DFT results

1. MgScRhO4 [Imma]: r²SCAN avg. Bader charge (Mg) 1.75 e, avg. Bader charge (Sc) 2.08 e, avg. Bader charge (Rh) 1.31 e, avg. Bader charge (O) -1.28 e
2. tetragonal AuPd12Mg3 [P4/mmm]: r²SCAN avg. Bader charge (Mg) 1.62 e, avg. Bader charge (Pd) -0.39 e, avg. Bader charge (Au) -0.15 e
3. TbIrGe [Pnma]: r²SCAN avg. Bader charge (Tb) 1.59 e, avg. Bader charge (Ir) -1.38 e, avg. Bader charge (Ge) -0.21 e
4. monoclinic Ga7Au4Mg3 [C2/m]: r²SCAN avg. Bader charge (Mg) 1.61 e, avg. Bader charge (Au) -1.47 e, avg. Bader charge (Ga) 0.15 e
5. cubic Ir2Zr4N [Fd-3m]: r²SCAN avg. Bader charge (Zr) 1.63 e, avg. Bader charge (Ir) -2.31 e, avg. Bader charge (N) -1.89 e
6. orthorhombic Zr3PN [Cmcm]: r²SCAN avg. Bader charge (Zr) 1.31 e, avg. Bader charge (P) -2.01 e, avg. Bader charge (N) -1.93 e
7. triclinic MnLaN2 [P1]: r²SCAN avg. Bader charge (La) 1.85 e, avg. Bader charge (Mn) 1.30 e, avg. Bader charge (N) -1.57 e
8. Ca2ZnAl6 [C2/m]: r²SCAN avg. Bader charge (Ca) 1.29 e, avg. Bader charge (Zn) -1.12 e, avg. Bader charge (Al) -0.24 e
9. olivine LiFeAsO4 [Pnma]: r²SCAN+U avg. Bader charge (Li) 0.91 e, avg. Bader charge (Fe) 1.52 e, avg. Bader charge (As) 2.77 e, avg. Bader charge (O) -1.30 e
10. triclinic Bi8Sn3 [P-1]: r²SCAN+rVV10 avg. Bader charge (Sn) 0.07 e, avg. Bader charge (Bi) -0.02 e
11. orthorhombic Au2BaGeS4 [I222]: r²SCAN+rVV10 avg. Bader charge (Ba) 1.56 e, avg. Bader charge (Au) 0.09 e, avg. Bader charge (Ge) 1.39 e, avg. Bader charge (S) -0.78 e
12. orthorhombic Al3PdIr2Zr2Hf [Amm2]: r²SCAN avg. Bader charge (Hf) 1.71 e, avg. Bader charge (Zr) 1.66 e, avg. Bader charge (Ir) -3.09 e, avg. Bader charge (Pd) -3.06 e, avg. Bader charge (Al) 1.40 e
13. Ca4Rh8P7 [P21/m]: r²SCAN avg. Bader charge (Ca) 1.42 e, avg. Bader charge (Rh) -0.36 e, avg. Bader charge (P) -0.40 e
14. orthorhombic Zn3AgSr2 [Imm2]: r²SCAN avg. Bader charge (Sr) 1.36 e, avg. Bader charge (Ag) -0.93 e, avg. Bader charge (Zn) -0.60 e
15. ErRuGa3 [Pm-3m]: r²SCAN avg. Bader charge (Er) 1.52 e, avg. Bader charge (Ru) -1.01 e, avg. Bader charge (Ga) -0.17 e
16. cubic IrCaNaH6 [F-43m]: r²SCAN avg. Bader charge (Na) 0.85 e, avg. Bader charge (Ca) 1.55 e, avg. Bader charge (Ir) -0.07 e, avg. Bader charge (H) -0.39 e
17. CsHo2Ag3Te5 [Cmcm]: r²SCAN+rVV10 avg. Bader charge (Cs) 0.77 e, avg. Bader charge (Ag) 0.12 e, avg. Bader charge (Ho) 1.79 e, avg. Bader charge (Te) -0.94 e
18. monoclinic SnAg2SrSe2S2 [C2]: r²SCAN+rVV10 avg. Bader charge (Ag) 0.34 e, avg. Bader charge (Sr) 1.59 e, avg. Bader charge (Sn) 1.43 e, avg. Bader charge (Se) -0.87 e, avg. Bader charge (S) -0.98 e
19. orthorhombic CaSr5 [Amm2]: r²SCAN avg. Bader charge (Ca) -0.70 e
20. rhombohedral Zn6Au12Ge [R-3]: r²SCAN avg. Bader charge (Au) -0.34 e, avg. Bader charge (Zn) 0.61 e, avg. Bader charge (Ge) 0.44 e
21. V2Al5 [P4/mbm]: r²SCAN avg. Bader charge (V) 0.32 e, avg. Bader charge (Al) -0.13 e
22. InGaCl4 [Pnma]: r²SCAN+rVV10 avg. Bader charge (In) 0.85 e, avg. Bader charge (Ga) 1.65 e, avg. Bader charge (Cl) -0.63 e
23. Y2Ru2Ga2C [C2/m]: r²SCAN avg. Bader charge (Y) 1.76 e, avg. Bader charge (Ru) -0.64 e, avg. Bader charge (Ga) -0.50 e, avg. Bader charge (C) -1.23 e
24. Sr2CaSnH2 [Cmcm]: r²SCAN+rVV10 avg. Bader charge (Sr) 1.34 e, avg. Bader charge (Ca) 1.40 e, avg. Bader charge (Sn) -2.49 e, avg. Bader charge (H) -0.79 e